DFT results

cubic ScNbRuRh intermetallic in F-43m / DFT-HSE06 (remark: doubtful: it includes the strain energy of another functional's geometry) / formation energy -0.70 eV/atom